First-principles data

Crystal, System, Method, Remark, ⁷¹Ga quadrupolar coupling constant C_Q [MHz]
non-crystalline In–Ga–Zn oxide with [In]:[Ga]:[Zn] = 1:2:1, "Ga atom (bonded to 5 O at 1.88 to 2.01 Å), defect-free, quenched sample 8", HSE06 on r²SCAN geometries, "such values missed their lab check; a learned potential made the glass; the sign means little, as η is near 1", 10.4